Computed values

MgSc2O4 (Pnma) by r²SCAN → electron DOS mass 2.72 mₑ, lightest principal electron mass 0.92 mₑ, electron effective mass in the heaviest direction 9.39 mₑ, interband spacing to the next-higher band at the electron band edge 0.07 eV, hole DOS mass 3.29 mₑ, effective hole mass m_h* along the direction of smallest mass 1.75 mₑ
MgSnGeO5 (C2/c) by HSE06 → E_form -2.0 eV atom⁻¹
CuScSeS (P3m1) by r²SCAN (remark: without LO-TO splitting) → highest phonon wavenumber at q = 0 (without LO–TO splitting) 297 cm^-1
SnGe2Te3 (P3m1, no. 156) by rev-vdW-DF2 → cell volume per atom 29 Å³/atom
ZrNbC2 (R-3m, no. 166) by r²SCAN → total magnetic moment per atom 0.0 Bohr magnetons per atom
LiGe (P4/mmm, no. 123) by GGA-PBEsol → electron-phonon resistivity at 300 K along the direction of highest conductivity 6.86 micro-ohm cm, ρ_max/ρ_min over crystal directions 1.92, phonon-limited electrical resistivity at 77 K from the Ziman formula 1.33 micro-ohm cm, phonon-limited TCR at 300 K 0.36 % per K, electron mean free time in the Drude model at 300 K 6.5 fs, plasma frequency (PBEsol) 9.57 eV
BeV2O6 (C2, no. 5) by at 0 K, r²SCAN → largest clamped electro-optic coefficient 1.71 pm/V, constant-strain EO figure of merit n³r in the most favorable direction 14.0 pm/V, highest ratio of constant-strain n³r to relative permittivity along the field 0.93 pm/V
KCrSe2 (R-3m, no. 166) by r²SCAN → average electron effective mass 0.52 mₑ
SrYPt2As2 (P63/mmc, no. 194) by r²SCAN → calculated bandgap energy 0.0 eV
Na2BaSnS4 (I-42m) by HSE06 → calculated minimum direct band gap 3.65 eV [experiment: Na2BaSnS4 (tetragonal, I-42d): band gap 3.27 eV (single crystal)]
SrGaAsO (P63mc) by r²SCAN → calculated Kane energy E_P of the lowest direct interband transition 12.94 eV, calculated blueshift of the optical absorption onset from the electronic band gap 0.02 eV
LaPdO2F (Pnma, no. 62) by r²SCAN → calculated bandgap energy 0.7 eV